{"compound": "cubic Y2O3", "space_group": "Ia-3", "system": "Hf on Y's site next to interstitial O, in its lowest form at each charge", "method": "r²SCAN", "remark": "not checked against measurements", "lowest principal value of the elastic dipole (positive if it expands the crystal) (charge +1, Fermi level at the valence band top) [eV]": -6.6, "middle principal value of the elastic dipole (positive if it expands the crystal) (charge +1, Fermi level at the valence band top) [eV]": 0.6, "highest principal value of the elastic dipole (positive if it expands the crystal) (charge +1, Fermi level at the valence band top) [eV]": 5.0}